First-principles data

When NiGe₂ (nickel digermanide) (Pnnm) is calculated with DFT-r2SCAN, the formation energy from the elements is -0.1 eV atom⁻¹.
When MgZnBe2Se4 (I-4) is calculated with PET-MAD-S 1.6+D3(BJ) (machine-learned potential), the formation energy from the elements is -1.0 eV atom⁻¹.
We ran PET-MAD-S 1.6 (machine-learned potential) on InCuPt₂ (Fm-3m) and found that its formation energy from the elements is -0.4 eV atom⁻¹.
We ran optB86b-vdW on Na₂Sb₂STe₂Se (P1) (remark: doubtful: it includes the strain energy of another functional's geometry) and found that its formation energy from the elements is -0.5 eV atom⁻¹.
When PtRh₃ (I4/mmm) is calculated with SCAN, the formation energy from the elements is -0.1 eV atom⁻¹.
We ran r2SCAN+D3(BJ)-ATM on NbLi₂PO₆ (R-3) and found that its formation energy from the elements is -2.5 eV atom⁻¹.
We ran DFT (LDA) on SnSSe (I2₁2₁2₁) (remark: doubtful: it relaxed to a cell whose proportions differ from the given one's by over 8%) and found that its formation energy from the elements is -0.3 eV atom⁻¹.
We ran BEEF-vdW on InAg₂ (R3m) and found that its formation energy from the elements is 0.0 eV atom⁻¹.
When Sr2TlInCl2Br4 (Pm) is calculated with DFT-PBEsol, the formation energy from the elements is -1.8 eV atom⁻¹.
When SnPdCa (P4/nmm) is calculated with DFT-HSE06, the formation energy from the elements is -0.8 eV atom⁻¹.
We ran PET-MAD-S 1.6 (machine-learned potential) on Sc4ZnCd3Sn4 (Imm2) and found that its formation energy from the elements is -0.4 eV atom⁻¹.
We ran PET-OMat-S (machine-learned potential) on Zn₂Hg₃Te₅ (I-4m2) and found that its formation energy from the elements is -0.3 eV atom⁻¹.
We ran LAK on GaIrTiSc (P4mm) and found that its formation energy from the elements is -0.8 eV atom⁻¹.
When GaZnAgTi (Pmmm) is calculated with r2SCAN+rVV10, the formation energy from the elements is -0.2 eV atom⁻¹.
When PtAsTe (Pmn21) is calculated with DFT-r2SCAN, the formation energy from the elements is -0.4 eV atom⁻¹.
When Cu₂AgKBr₄ (I222) is calculated with DFT-r2SCAN, the formation energy from the elements is -0.9 eV atom⁻¹.
When SrMn2P2 (P-3m1) is calculated with DFT-PBEsol, the formation energy from the elements is -0.7 eV atom⁻¹.
We ran vdW-DF3-opt2 on Cu₂Ag (P6₃/mmc) and found that its formation energy from the elements is 0.1 eV atom⁻¹.
We ran RPA@r2SCAN on ZrGeO₄ (zirconium germanate) (I-4m2) and found that its formation energy from the elements is -2.6 eV atom⁻¹.
When Li2SiS3 (Cc) is calculated with SevenNet-l3i5 (machine-learned potential), the formation energy from the elements is -1.1 eV atom⁻¹.
We ran DFT-r2SCAN on GeSi4C5 (I-4m2) and found that its formation energy from the elements is -0.2 eV atom⁻¹.
When Ga₃AlAs₂Bi₂ (Cmm2) is calculated with PET-OMAD-S (machine-learned potential), the formation energy from the elements is -0.1 eV atom⁻¹.
When W₃Se₄Te₂ (P-3m1) is calculated with r2SCAN+rVV10, the formation energy from the elements is -0.2 eV atom⁻¹.
We ran rMS-RPBEl on MgAs₂ (I4₁22) and found that its formation energy from the elements is -0.4 eV atom⁻¹.
When NbSc₂LiO₆ (R3) is calculated with optB86b-vdW (remark: doubtful: it includes the strain energy of another functional's geometry), the formation energy from the elements is -3.2 eV atom⁻¹.
When Zr₄SiC₂P (P-6m2) is calculated with PET-OMAD-S (machine-learned potential), the formation energy from the elements is -1.0 eV atom⁻¹.
When Cd₆SSe₄Te (P3m1) is calculated with DFT-PBEsol, the formation energy from the elements is -0.5 eV atom⁻¹.
When RuCu3Ni2 (P3m1) is calculated with DFT-r2SCAN, the formation energy from the elements is 0.2 eV atom⁻¹.
We ran MACE-MPA-0 (machine-learned potential) on Li₅NaO₆ (Cm) and found that its formation energy from the elements is -1.4 eV atom⁻¹.
We ran DFT-HSE06 on VCuAl (P4/nmm) (remark: doubtful: it includes the strain energy of another functional's geometry) and found that its formation energy from the elements is -0.2 eV atom⁻¹.
When Pd₄Zr₃Sb₄ (I-42m) is calculated with DFT-PBEsol, the formation energy from the elements is -0.8 eV atom⁻¹.
We ran PET-OMat-S (machine-learned potential) on Au₃RbTe₂ (P-3m1) and found that its formation energy from the elements is -0.4 eV atom⁻¹.